- lithium pentaferrite (LiFe5O8) (space group F-43m, no. 216), compare: structure: LDA against the same structure relative energy ΔE_LDA with respect to the trial's reported lower-energy structure -7 meV per atom
- KInO2 (space group I-42d, no. 122), compare: structure: LDA against the same structure relative energy ΔE_LDA with respect to the trial's reported lower-energy structure 135 meV per atom